With ωB97M-V//ωB97X-D3(BJ), we obtain for the gas-phase dissociation Ir(thd)(CO)⁻ → Ir(CO)⁻ + thd (thd: 2,2,6,6-tetramethyl-3,5-heptanedionato) (remark: not checked against measurements) a reaction energy for dissociation at 0 K of 4.37 eV.
With ωB97M-V//ωB97X-D3(BJ), we obtain for the gas-phase dissociation Ga(OH)3⁺ → Ga(OH)2 + OH⁺ (remark: not checked against measurements) a reaction energy for dissociation at 0 K of 6.37 eV.
With ωB97M-V//ωB97X-D3(BJ), we obtain for the gas-phase dissociation MgCl⁺ → Mg⁺ + Cl (remark: not checked against measurements) a reaction energy for dissociation at 0 K of 3.13 eV.
With ωB97M-V//ωB97X-D3(BJ), we obtain for the gas-phase dissociation LaH(NHMe)2⁻ → LaH(NHMe) + NHMe⁻ (remark: not checked against measurements) a reaction energy for dissociation at 0 K of 3.71 eV.
With ωB97M-V//ωB97X-D3(BJ), we obtain for the dissociation of Mo(O2CH)2⁺ into Mo(O2CH)⁺ and O2CH in the gas phase (remark: not checked against measurements) a reaction energy for dissociation at 0 K of 4.27 eV.
Calculations on S⁻ formation from gas-phase AuS⁻ by Au atom loss with ωB97M-V//ωB97X-D3(BJ) (remark: not checked against measurements; includes a large, rough spin-orbit shift) yield a reaction energy for dissociation at 0 K of 2.80 eV.
Calculations on gas-phase cleavage of In(SiH3)2⁺ into In(SiH3) and SiH3 with charge retention on SiH3 with ωB97M-V//ωB97X-D3(BJ) (remark: not checked against measurements) yield a reaction energy for dissociation at 0 K of 3.26 eV.
Calculations on cleavage of free SiF2(OH)⁺ into SiF(OH) and F with the charge retained on the F fragment with ωB97M-V//ωB97X-D3(BJ) (remark: not checked against measurements) yield a reaction energy for dissociation at 0 K of 13.62 eV.
Calculations on the unimolecular dissociation pathway HfCl3(NC4H8)⁻ → NC4H8⁻ + HfCl3 in vacuum (ligand: pyrrolidino) with ωB97M-V//ωB97X-D3(BJ) (remark: not checked against measurements) yield a reaction energy for dissociation at 0 K of 4.29 eV.
Calculations on the gas-phase reaction CHFI2⁻ → CHI2 + F⁻ with ωB97M-V//ωB97X-D3(BJ) (remark: not checked against measurements) yield a reaction energy for dissociation at 0 K of 2.35 eV.
Calculations on the gas-phase dissociation TaCl3Br2⁺ (rearranged) → TaCl2Br2⁺ + Cl with ωB97M-V//ωB97X-D3(BJ) (remark: not checked against measurements) yield a reaction energy for dissociation at 0 K of 1.13 eV.
With ωB97M-V//ωB97X-D3(BJ), we obtain for CH2FBr⁺ → CHFBr⁺ + H (gas phase) (remark: not checked against measurements) a reaction energy for dissociation at 0 K of 1.76 eV.